{"formula": "intermetallic TmAu3Al7", "sg": "R-3c", "xc": "r²SCAN", "mass per unit volume [g/cm^3]": 8.10, "decomposition energy (negative if stable) [meV per atom]": -6, "electronic density of states at the Fermi level N(EF) [per eV per atom]": 0.18}
{"formula": "ordered Cd0.5Zn0.5Te", "sg": "I-42d", "xc": "derived from r²SCAN+rVV10 and from the RPA on formation and cohesion (on r²SCAN's orbitals)", "−ΔHf per unit volume (RPA) [kJ/cm³]": 2.95}
{"formula": "PmCu", "sg": "Cmcm", "case": "(101) surface", "xc": "r²SCAN", "WF [eV]": 3.11}
{"formula": "SiAs4Te7", "sg": "P-3m1", "xc": "vdW-DF-cx", "atomic volume [Å³ per atom]": 26.7}
{"formula": "thulium telluride (TmTe5)", "sg": "Cmcm", "xc": "r²SCAN+rVV10", "remark": "4f levels left out", "calculated band-gap energy [eV]": 0.00}
{"formula": "V2NH", "sg": "R-3m", "xc": "r²SCAN", "atomic volume [Å³ per atom]": 8.0}
{"formula": "Magnéli phase V5O9", "sg": "P-1", "xc": "HSE06", "remark": "the magnetic order is undecided", "largest local moment [μ_B]": 1.52, "spontaneous magnetization [T]": 0.576, "energetic preference for ferromagnetism over the lowest-lying alternative ordering [meV per magnetic atom]": 0.0}
{"formula": "strontium magnesium phosphide (SrMg5P4)", "sg": "P-3m1", "case": "temperature: 2400", "xc": "PET-MAD, by heating in classical dynamics", "first structural phase transition temperature (change in average-structure symmetry, MD with a universal MLIP) [K]": 2025}